Calculated properties

Within PBEsol, Co₂Pd₃Ni₄ (space group C2/m) is found to have a calculated band gap of 0.00 eV.